Calculated properties

According to a calculation of effective masses (r2SCAN on HSE06's structure, without spin-orbit coupling), corundum-type Mg4Ta2O9 [P-3c1] has a magnitude of the exchange splitting of the valence band edge of 0.00 eV.